Calculated properties

[r2SCAN] monoclinic ZrNb3Fe4P4 (Pm, #6): mean interatomic distance between zirconium and its 16 nearest neighbouring atoms = 2.884 Å, mean interatomic distance between niobium and its 16 nearest neighbouring atoms = 2.864 Å